Computed values

(NH<sub>2</sub> + H)/Si(100)-(2×1) (one pair per dimer, all NH<sub>2</sub> on one side of the row), intact adsorbed AlMe3, adsorbed at a surface density of 0.85 × 10¹⁴ per cm² by r2SCAN on r2SCAN+rVV10 geometries → adsorbate-induced vacuum level shift relative to the adsorbate-free surface 0.76 eV
clean m-HfO<sub>2</sub>(-111), reacted SF4 (split into F3S (on Hf and O) and F (on Hf)), adsorbed at a surface density of 0.76 × 10¹⁴ per cm² by r2SCAN on r2SCAN+rVV10 geometries (remark: other products may be lower) → adsorbate-induced vacuum level shift relative to the adsorbate-free surface 0.18 eV
clean β-Si<sub>3</sub>N<sub>4</sub>(0001) surface, reacted H2 (split into H (on N) and H (on Si)), adsorbed at a surface density of 0.67 × 10¹⁴ per cm² by r2SCAN on r2SCAN+rVV10 geometries (remark: the surface is metastable, as it has a lower form; other products may be lower) → adsorbate-induced vacuum level shift relative to the adsorbate-free surface -0.13 eV
clean β-Ga<sub>2</sub>O<sub>3</sub>(010) surface, reacted AlMe2Cl (split into CH3AlCl (on Ga and O) and CH3 (on Ga)), adsorbed at a surface density of 0.73 × 10¹⁴ per cm² by r2SCAN on r2SCAN+rVV10 geometries (remark: the surface is metastable, as it has a lower form; other products may be lower) → adsorbate-induced vacuum level shift relative to the adsorbate-free surface -0.21 eV